Computed values

When the (010) surface of WRu3 [Pmmn] (ending in WRu over 2 Ru and, on the other side, ending in 2 Ru over WRu) is calculated with DFT (r2SCAN), the surface energy γ̄ (mean of top and bottom surfaces) is 3.32 J m-2 and the azimuthally averaged mean surface stress (tensile > 0) is 2.6 N/m. We ran r²SCAN with HSE06 band edges on Ir vacancy in IrP2 [P21/c] (in the growth that favours it most) (remark: further charges may be stable) and found that its E_form at the VBM (q = 0) is 4.86 eV, its E_form at the VBM (q = -1) is 5.73 eV, its E_form at the VBM (q = -2) is 7.22 eV and its E_form at the VBM (q = -3) is 8.97 eV. We ran hybrid DFT (HSE06) on a substitutional Tm impurity at the Sr site (Tm_Sr) in Al2Sr3As4 [C2/c] (atomic position 4e: 0, 0.1, 0.25) (remark: 4f levels left out) and found that its trap level Et − Ev (+1/0) is 1.74 eV and its trap depth Ec − Et (+1/0) is 0.04 eV. When the interchange of one Ge atom and one Th atom in ThGe2 (thorium digermanide) [Cmcm] (charge: 0) is calculated with DFT (r2SCAN), the site-exchange energy for two neighboring atoms is 2.94 eV. We ran DFT (r2SCAN) on a self-trapped electron in monoclinic Cu2GeS3 [Cc] (remark: no self-trapped carrier was found) and found that its energy gain of the trapped state over the delocalized state is 0.00 eV. When a H interstitial defect (H_i) in W2Sr3O9 [C2/c] is calculated with hybrid DFT (HSE06), the trap level Et − Ev (+1/0) is 3.84 eV, the trap depth Ec − Et (+1/0) is 0.46 eV, the trap level Et − Ev (0/-1) is 3.98 eV and the trap depth Ec − Et (0/-1) is 0.32 eV. We ran r²SCAN+rVV10 on Ta5Te2 [I4/mmm] and found that its formation enthalpy is -0.22 eV per atom. We ran r²SCAN with HSE06 band edges on antisite Zn on the Se sublattice (Zn_Se) in Rh2ZnSe4 [Fd-3m] (remark: further charges may be stable) and found that its trap level Et − Ev (+1/0) is 1.29 eV and its trap depth Ec − Et (+1/0) is 0.04 eV.